DFT results

crystal	space group	functional	result
Sr₃Bi₂F	Pnma	r2SCAN+rVV10	electron occupation of the 6s subshell per bismuth atom 1.8; centroid of the occupied Bi 6s PDOS (EF = 0) -9.97 eV; electron occupation of the 6p subshell per bismuth atom 4.7; centroid of the occupied Bi 6p PDOS (EF = 0) -1.29 eV; electron occupation of the 2p subshell per fluorine atom 5.8; centroid of the occupied F 2p PDOS (EF = 0) -6.41 eV
Ni₂FeSe₄	C2/m	r2SCAN+SOC	magnetocrystalline anisotropy coefficient 0.79 MJ/m³; magneto-crystalline anisotropy energy E_MCA 0.21 meV per magnetic atom; spin magnetization 0.16 T
Cs₄Np₃Si₄O₁₇	C2/m	r2SCAN+U	formation enthalpy -3.04 eV per atom
Ba₂Pd₃Ga₅	Ibam	DFT (r2SCAN)	volume per atom 21.4 Å³ per atom
Mg4Te3Se	R3m	r2SCAN+rVV10 shifted to the HSE06 gap	n(0) 2.24; electronic contribution to the dielectric constant 5.01; real part of the complex refractive index at 589 nm 2.36; long-wavelength birefringence 0.007; birefringence at 589 nm 0.011; Abbe number Vd 13
PdCuSn₄	I4/mcm	DFT (r2SCAN)	density of electronic states at εF 0.36 per eV per atom
C₁₅H₁₀N₂OS	P-1	r2SCAN+rVV10 shifted to the HSE06 gap	index of refraction at 48° to the b-axis for a wavelength of 589 nm 1.69; RI at 589 nm (vibration direction 34° from a) 1.94; n at 589 nm along the indicatrix axis 48° from the crystallographic c axis 2.30
Bi₂CoPdO₆	P2₁/c	r2SCAN+U	elastic stiffness C46 -0.9 GPa